Simulation summary

Crystal & Space group & System & Functional & Remark & Result & measured \\
\hline
Ga2AlN3 (11-20) surface & P3m1 & 8.0 Å thick film & SevenNet-l3i5 (machine-learned potential) & - & surface formation energy 1.86 J m-2 & - \\
MoSiC2 & P3m1 & P atom occupying a C lattice site (P_C) (site 4 of 6), 1-in-24 replacement & GGA-PBEsol & - & a-axis lattice constant 3.096 Å; lattice constant c 16.84 Å; average nearest-neighbor distance at the 4-coordinate dopant site 2.335 Å; relative change in volume per atom 1.592 % & - \\
4H-SiC & P63mc & (10-10) surface, 8.0 Å film, hydrogen-capped & HSE03 & - & computed E_g 3.53 eV & bulk SiC (4H, P63mc): band gap 3.1 eV (298 K) \\
W & Im-3m & (110) surface, 8.9 Å film & BLYP+SOC & doubtful: it includes the strain energy of another functional's geometry & surface formation energy 2.44 J m-2 & W (Im-3m): mean surface energy 2.9 J/m² \\
α-quartz GeO2 (0001) surface & P3121 & 9.4 Å thick film & DFT-LDA & - & ionization energy 8.40 eV & - \\
wurtzite GaN (10-10) surface & P63mc & 5.5 Å thick film & GGA-PBE & doubtful: it includes the strain energy of another functional's geometry & surface formation energy 1.71 J m-2 & - \\
Cs2ClBr & R-3m & - & GGA-PBE & doubtful & reciprocal of the direction-averaged inverse hole effective mass 2.405 m_e & - \\
ScRuP & P-62m & - & GGA-PBEsol & - & a-axis lattice constant 6.483 Å; lattice constant c 3.606 Å & - \\